Computed values

With HSE06, we obtain for the neutral silicon vacancy (V_Si) (next to 1 Ge, 4 Mo, 4 Si and 1 W) in ordered W₀.₅Mo₀.₅Ge₀.₅Si₁.₅ in P4/mmm (48-atom simulation cell) a density of states within about 0.4 eV of the Fermi level of 0.205 states/eV per atom.